Computed values

At the RPBE on r2SCAN+rVV10 geometries level, a short-circuited W(110)/ZrO₂(001)/W(110) capacitor with a polar Pca2_1 film (8 cation planes thick, bcc W strained to fit the film, abrupt single-domain model, polarization counted from cubic fluorite, with 1/2 O added and 1/2 H added for each outermost cation at its top interface, polarized toward the top interface) (remark: not checked against measurements; includes any change in the interface's reconstruction) shows a reaction energy for hydroxylating the stoichiometric interface from O₂ and H₂ at 0 K, uncorrected of -3.35 eV per OH added.
According to spin-polarized r2SCAN+rVV10 on geometries relaxed without spin, a shorted capacitor of polar (Pca21) Hf0.5Zr0.5O2 (001) between Ta-ended TaN(111) electrodes (8 cation planes thick, ordered alloy, rock-salt TaN strained to fit the film, abrupt single-domain model, polarization counted from cubic fluorite, with 1/2 O added and 1/2 H added for each outermost cation at its top interface, polarized toward the top interface) (remark: not checked against measurements; an electrode reconstructed; an electrode reconstructed in the reference capacitor; includes any change in the interface's reconstruction) has a reaction energy for hydroxylating the stoichiometric interface from O₂ and H₂ at 0 K, uncorrected of -5.46 eV per OH added.